Calculated properties

Ru1 Sc1 Zn2 in I4/mmm / DFT-r2SCAN / lightness (L*) 76 / CIE 1976 a* coordinate -2 / b* (CIELAB color) -7 / CIELAB chroma C* 7
B1 Mg1 Ni2 Rh1 in P4/mmm / DFT-r2SCAN / lightness (L*) 82 / CIE 1976 a* coordinate 1 / b* (CIELAB color) 8 / CIELAB chroma C* 8
Ca2ZnAl in Amm2 / DFT-r2SCAN / lightness (L*) 82 / CIE 1976 a* coordinate -1 / b* (CIELAB color) 2 / CIELAB chroma C* 2
La8PdAu2 in C2/m / DFT-r2SCAN / lightness (L*) 85 / CIE 1976 a* coordinate -1 / b* (CIELAB color) 5 / CIELAB chroma C* 5
Ag5 Sr1 in P6/mmm / DFT-r2SCAN / lightness (L*) 92 / CIE 1976 a* coordinate 0.00 / b* (CIELAB color) 4 / CIELAB chroma C* 4
La1 Mg9 Pd2 in I4<sub>1</sub>/amd / DFT-r2SCAN / lightness (L*) 86 / CIE 1976 a* coordinate 1 / b* (CIELAB color) 8 / CIELAB chroma C* 9
Ti4IrIn in C2/m / DFT-r2SCAN / lightness (L*) 79 / CIE 1976 a* coordinate 0.00 / b* (CIELAB color) 4 / CIELAB chroma C* 4
FeCo7 in P4/mmm / DFT-r2SCAN / lightness (L*) 84 / CIE 1976 a* coordinate -2 / b* (CIELAB color) 9 / CIELAB chroma C* 9
Ca1 La5 Se6 in C2/m / r²SCAN+rVV10 / lightness (L*) 53 / CIE 1976 a* coordinate -8 / b* (CIELAB color) 19 / CIELAB chroma C* 21
NbV6Mo5 in Cmmm / DFT-r2SCAN / lightness (L*) 82 / CIE 1976 a* coordinate -2 / b* (CIELAB color) 3 / CIELAB chroma C* 4
Cu3 F12 Li4 Rb1 in Im-3 / DFT-r2SCAN / lightness (L*) 35 / CIE 1976 a* coordinate -3 / b* (CIELAB color) 4 / CIELAB chroma C* 5
Hf5In4Al in P4/mmm / DFT-r2SCAN / lightness (L*) 75 / CIE 1976 a* coordinate 0.00 / b* (CIELAB color) 3 / CIELAB chroma C* 3
CuRh2O4 in Fd-3m / r²SCAN+U / lightness (L*) 57 / CIE 1976 a* coordinate 4 / b* (CIELAB color) -6 / CIELAB chroma C* 7
La2NiZn3Ga4 in P-4m2 / DFT-r2SCAN / lightness (L*) 80 / CIE 1976 a* coordinate -2 / b* (CIELAB color) 4 / CIELAB chroma C* 4
Au1 Ba1 In2 in Cmcm / DFT-r2SCAN / lightness (L*) 79 / CIE 1976 a* coordinate -2 / b* (CIELAB color) 2 / CIELAB chroma C* 2
Ge2 Ir1 Sr2 in C2/m / DFT-r2SCAN / lightness (L*) 72 / CIE 1976 a* coordinate -2 / b* (CIELAB color) 3 / CIELAB chroma C* 4
BiSn4Te7 in P-3m1 / r²SCAN+rVV10 / lightness (L*) 79 / CIE 1976 a* coordinate 1 / b* (CIELAB color) -3 / CIELAB chroma C* 3
Ge2 Ir1 Rh1 Y2 in Pmc2<sub>1</sub> / DFT-r2SCAN / lightness (L*) 72 / CIE 1976 a* coordinate -3 / b* (CIELAB color) 1 / CIELAB chroma C* 4
Cu1 Ta5 W4 in P4/mmm / DFT-r2SCAN / lightness (L*) 77 / CIE 1976 a* coordinate 3 / b* (CIELAB color) 2 / CIELAB chroma C* 3
Ir1 Ni1 Rh1 W1 in I-4m2 / DFT-r2SCAN / lightness (L*) 80 / CIE 1976 a* coordinate 2 / b* (CIELAB color) -4 / CIELAB chroma C* 5
ordered NbNiGe<sub>0.5</sub>Si<sub>0.5</sub> in Pmc2<sub>1</sub> / DFT-r2SCAN / lightness (L*) 77 / CIE 1976 a* coordinate -1 / b* (CIELAB color) 2 / CIELAB chroma C* 2
Mn2 Ru1 V1 in F-43m / DFT-r2SCAN / lightness (L*) 80 / CIE 1976 a* coordinate -1 / b* (CIELAB color) 1 / CIELAB chroma C* 1
YNi2 in Fd-3m / DFT-r2SCAN / lightness (L*) 83 / CIE 1976 a* coordinate -1 / b* (CIELAB color) 8 / CIELAB chroma C* 8
Ba2 O9 Ta5 in P4/mmm / DFT-r2SCAN / lightness (L*) 61 / CIE 1976 a* coordinate -2 / b* (CIELAB color) 4 / CIELAB chroma C* 4